Computed values

WZrS₄ in Cm by r²SCAN+D3(BJ) -> DOS within ~0.2 eV of EF 0.446 states/eV per atom
Co₂Ca₂BSi in Immm, -1% biaxial strain in the (100) plane by DFT-PBEsol -> DOS within ~0.2 eV of EF 0.497 states/eV per atom, E_strained − E_unstrained 1.362 meV/atom, average in-plane normal stress (+ tensile, − compressive) -1.382 GPa
LiPdBa₂ in R3m by hybrid DFT (HSE06) -> DOS within ~0.2 eV of EF 0.896 states/eV per atom, ⟨vF⟩ 3.026 10⁵ m/s
hcp cadmium metal in P6₃/mmc, at 6 GPa by hybrid DFT (HSE06) (remark: doubtful: the k-mesh, or the interpolation on it, may be too coarse) -> DOS within ~0.2 eV of EF 0.260 states/eV per atom, ⟨vF⟩ 12.00 10⁵ m/s